Calculated properties

r2SCAN+U gives Sr2CuRh3O8 (Cm) a d_NN(Cu–O) of 1.91 Å, a d_NN(Rh–O) of 1.99 Å and a d_NN(Sr–O) of 2.34 Å.
r²SCAN predicts that intermetallic V9Ga2Sn (Pmmm, #47) has a V–V nearest-neighbor distance of 2.33 Å, a d_NN(V–Ga) of 2.63 Å and a d_NN(V–Sn) of 2.74 Å.
r²SCAN predicts that Sc4Sn2C (I4/mmm) has a d_NN(Sc–C) of 2.23 Å and a d_NN(Sc–Sn) of 3.02 Å.
r²SCAN predicts that Cr3Fe2Si2 (R3m) has a d_NN(Fe–Si) of 2.39 Å and a Cr–Cr nearest-neighbor distance of 2.42 Å.
r2SCAN+rVV10 predicts that Cs2MoS4 (Pnma) has a d_NN(Mo–S) of 2.18 Å and a d_NN(Cs–S) of 3.44 Å.
r²SCAN predicts that intermetallic LaAg4In (F-43m, #216) has an Ag–Ag nearest-neighbor distance of 2.81 Å, a d_NN(Ag–In) of 3.31 Å and a d_NN(La–Ag) of 3.31 Å.
r2SCAN+U predicts that Cd2FeGeO4 (P1) has a d_NN(Ge–O) of 1.76 Å, a d_NN(Fe–O) of 2.05 Å and a d_NN(Cd–O) of 2.29 Å.
r2SCAN+U+rVV10 predicts that LiTiBr4 (P2/m) has a d_NN(Ti–Br) of 2.53 Å and a d_NN(Li–Br) of 2.67 Å.
r2SCAN+rVV10 gives C14H20Cl2N4O4 (P-1) a d_NN(H–O) of 1.00 Å, a d_NN(C–H) of 1.08 Å, a d_NN(C–O) of 1.24 Å, a d_NN(C–N) of 1.28 Å, a C–C nearest-neighbor distance of 1.38 Å and a d_NN(C–Cl) of 1.75 Å.
r2SCAN+rVV10 predicts that La3ScSe6 (lanthanum scandium selenide) (Cmc2_1, #36) has a d_NN(Sc–Se) of 2.53 Å and a d_NN(La–Se) of 2.94 Å.
r²SCAN gives SrAgGa (C2/m) a Ga–Ga nearest-neighbor distance of 2.53 Å, a d_NN(Ag–Ga) of 2.73 Å and a d_NN(Sr–Ag) of 3.26 Å.
r²SCAN gives Pt2SnSb (platinum tin antimonide) (Pmma, #51) a Pt–Pt nearest-neighbor distance of 2.75 Å, a d_NN(Pt–Sb) of 2.75 Å and a d_NN(Pt–Sn) of 2.76 Å.
r²SCAN predicts that intermetallic AgZn3 (Imm2, #44) has a d_NN(Ag–Zn) of 2.70 Å and a Zn–Zn nearest-neighbor distance of 2.70 Å.
r²SCAN gives intermetallic SrPdAgSn2 (I-4m2, #119) a d_NN(Ag–Sn) of 2.71 Å, a d_NN(Pd–Sn) of 2.71 Å and a d_NN(Sr–Pd) of 3.63 Å.
r²SCAN predicts that Ca2RhIrN2 (Pmmm) has a d_NN(Ir–N) of 1.86 Å, a d_NN(Rh–N) of 1.87 Å and a d_NN(Ca–N) of 2.55 Å.
r²SCAN predicts that intermetallic Ti5Ru4Zn (P4/mmm, #123) has a d_NN(Ti–Ru) of 2.64 Å and a d_NN(Ti–Zn) of 2.70 Å.
r2SCAN+rVV10 predicts that C8H8O5 (P-1) has a d_NN(H–O) of 1.01 Å, a d_NN(C–H) of 1.08 Å, a d_NN(C–O) of 1.22 Å and a C–C nearest-neighbor distance of 1.36 Å.
r²SCAN gives PaPuO6 (protactinium plutonium oxide) (I4/m, #87) a d_NN(Pu–O) of 1.90 Å and a d_NN(Pa–O) of 1.96 Å.
r2SCAN+rVV10 gives Nb2IrSe6 (niobium iridium selenide) (C2/m, #12) a d_NN(Nb–Se) of 2.47 Å and a d_NN(Ir–Se) of 2.53 Å.
r²SCAN gives intermetallic Mg2Ag5Zn5 (C2/m, #12) a Zn–Zn nearest-neighbor distance of 2.66 Å, a d_NN(Ag–Zn) of 2.70 Å and a d_NN(Mg–Ag) of 2.79 Å.
r²SCAN gives ScCo12B6 (scandium cobalt boride) (R-3m, #166) a d_NN(Co–B) of 1.99 Å and a d_NN(Sc–B) of 2.96 Å.
r²SCAN predicts that Ni8Ge2P (Immm, #71) has a d_NN(Ni–P) of 2.13 Å, a d_NN(Ni–Ge) of 2.40 Å and a Ni–Ni nearest-neighbor distance of 2.45 Å.
r²SCAN predicts that intermetallic La8Ir4Pd (C2/m, #12) has a d_NN(La–Ir) of 2.83 Å and a d_NN(La–Pd) of 2.97 Å.
r²SCAN gives LaRhZn (Pnma) a d_NN(Rh–Zn) of 2.68 Å and a d_NN(La–Rh) of 2.98 Å.
r²SCAN predicts that YZn3As3 (yttrium zinc arsenide) (Pnma, #62) has a d_NN(Zn–As) of 2.45 Å and a d_NN(Y–As) of 2.93 Å.
r²SCAN predicts that HfNbNi6 (P-6m2) has a Ni–Ni nearest-neighbor distance of 2.44 Å, a d_NN(Hf–Ni) of 2.58 Å and a d_NN(Nb–Ni) of 2.58 Å.
r2SCAN+rVV10 gives C24H26N4O14 (P-1, #2) a d_NN(H–O) of 0.98 Å, a d_NN(C–H) of 1.08 Å, a d_NN(C–O) of 1.22 Å, a d_NN(O–N) of 1.23 Å, a d_NN(C–N) of 1.34 Å and a C–C nearest-neighbor distance of 1.38 Å.
r²SCAN gives intermetallic Ba2CaPt4Sn3 (P-4m2, #115) a d_NN(Pt–Sn) of 2.70 Å, a d_NN(Ca–Pt) of 2.84 Å and a d_NN(Ba–Pt) of 3.54 Å.
r²SCAN predicts that HfZnPN (R-3m) has a d_NN(Hf–N) of 2.11 Å and a d_NN(Zn–P) of 2.32 Å.
r²SCAN predicts that ZrMn4Ge6 (zirconium manganese germanide) (Fmm2, #42) has a d_NN(Mn–Ge) of 2.33 Å and a d_NN(Zr–Ge) of 2.91 Å.
r²SCAN gives La2Pd9Sb3 (Cmcm) a d_NN(Pd–Sb) of 2.62 Å and a d_NN(La–Pd) of 3.09 Å.
r²SCAN gives ScZn17Al (R3m) a Zn–Zn nearest-neighbor distance of 2.48 Å, a d_NN(Zn–Al) of 2.71 Å and a d_NN(Sc–Zn) of 3.03 Å.